First-principles data

* the aqueous cleavage of the Zn-O bond of Zn(OH)(H2O)2-OGa(OH)2(H2O) (a cluster model of an oxide of In, Ga, Zn or Sn, such as IGZO or ITO) by oxalic acid, 3 further explicit waters, etchant at 1 mol/L, a path on which the metal first binds the new group: LC-ωPBE-D3(BJ)/SMD//B3LYP-D4 (remark: this method missed its lab check; the change with temperature is unreliable; the metal has fewer neighbors than in many solids, so may react far more easily than its film; the metal may hold too few waters; ωB97M-V's barriers on metals are below measured ones; forms with a further bridge, which can be much lower, were left out) log10 of the pseudo-first-order Eyring rate constant per bond in s⁻¹ at 80 °C and 1 mol/L etchant 8.1
* hydrolysis of the Si–Ge bond in the SiGe cluster model Si(OH)₂F-GeH₃ by H2O in aqueous solution, microsolvated by 3 additional waters, in pure water, associative channel: LC-ωPBE-D3(BJ)/SMD//B3LYP-D4 (remark: this method missed its lab check; the change with temperature is unreliable; ωB97M-V's barriers for Ge and SiGe are far above those from measured etch rates) log10 of the per-bond transition state theory rate in s⁻¹ at 80 °C in pure H2O -1.4, log10 of the per-bond transition state theory rate in s⁻¹ at 160 °C in pure H2O -0.4